Simulation summary

## Bi3RhBa [I4mm]
r2SCAN with spin-orbit coupling results
average spin splitting at the Fermi level (r2SCAN): 205 meV

## Sm2WSiO8 [I-4]
r2SCAN, of the electrons alone, at long wavelengths results
refractive index n: 2.023
birefringence Δn: 0.060

## BaMgC2O6 [R-3]
r2SCAN meta-GGA results
volumetric mass density: 3.84 g/cm3
energy relative to competing phases: 2 meV per atom
cohesive energy Ec: 5.93 eV/atom
measured: BaMgC2O6 (norsethite): density 3.84 g/cm³

## KSbSe2 [Cc]
r2SCAN+rVV10 results
calculated lowest direct bandgap: 1.69 eV

## TaNa7As4 [P-43m]
r2SCAN+rVV10 results
formation energy per atom: -0.55 eV/atom

## Hg3Ga2Te5Br2 [C2]
r2SCAN+rVV10 results
volumetric mass density: 6.43 g/cm3
energy relative to competing phases: 21 meV per atom
cohesive energy Ec: 2.38 eV/atom

## Ni2SmBaO6 [P4/mmm]
r2SCAN meta-GGA results
volumetric mass density: 7.44 g/cm3
energy relative to competing phases: 116 meV per atom
density of states at the Fermi level: 0.17 per eV per atom

## NiAs-type AlAs [P63/mmc]
isotropic Eliashberg theory in PBEsol results
superconducting Tc within the isotropic approximation to Eliashberg theory: 0.4 K

## LiBrF2 [C2]
r2SCAN meta-GGA results
mean atomic volume: 16.0 Å3/atom

## ordered TlBr0.5Cl0.5 [Fm-3m]
r2SCAN+rVV10 results
net spin moment: 0.00 μB/atom

## PdK2H5 [P4/mmm]
r2SCAN meta-GGA results
net spin moment: 0.00 μB/atom

## double perovskite IrYBa2O6
r2SCAN, from the optical spectrum results
free-carrier plasma frequency ωp: 1.86 eV